Simulation summary

When the Sr(Zr)–Nb(Zr) complex in baddeleyite (ZrO₂) (charge 0, spin 1/2, about C1 symmetry, nucleus: Zr with 7 O at 2.03 to 2.48 Å, 2.04 Å from the atom with the most spin) is calculated with PBEsol on HSE06 geometries (remark: this charge is never the stable one; the isotropic part lacks core polarization), the axial ⁹¹Zr hyperfine coupling b (A∥ = a + 2b) is 0.58 MHz.
We ran r2SCAN+rVV10//rev-vdW-DF2 on the reaction N(CH3)2* → CH3NCH2* + H* on Si-terminated Mo3Si(110) precovered with 11.8 O per nm² (1.35 nm² cell) (remark: the same calculation in rev-vdW-DF2 missed its lab check on clean surfaces' barriers; the surface itself rearranges; the layer has a lower arrangement that the search missed) and found that its activation barrier from the adsorbed reactant is 1.03 eV.
We ran r2SCAN ΔSCF on the Si(Hf)–Sc(Hf) complex in ordered Hf₀.₅Zr₀.₅O₂ (Pc) (polar orthorhombic phase, Hf and Zr in alternate (001) planes, charge -1, atom: Si with 4 O at 1.65 to 1.69 Å, part of the defect) (remark: such values missed their lab check; the frozen core may make Si's shifts 10 to 20% too large) and found that its core-level Si 2p binding-energy shift (relative to Si on Hf's site at charge 0) is -0.25 eV, its initial-state part of the Si 2p shift (relative to Si on Hf's site at charge 0) is -0.14 eV and its final-state (screening) part of the Si 2p shift (relative to Si on Hf's site at charge 0) is -0.11 eV.
When the reaction SiH₃Cl* → SiH₃* + Cl* on Ru/Si-terminated CsCl-type RuSi(110) with 3.1 PF₃ per nm² preadsorbed (0.97 nm² cell) is calculated with RPBE//rev-vdW-DF2 (remark: the barrier may be too high, as the path starts above the reactants' lowest state), the reverse activation barrier from the separately adsorbed products is 0.51 eV, the energy of the transition state relative to the gas-phase reactant is 0.59 eV and the energy of the transition state less that on the clean surface, both relative to the gas is 0.51 eV.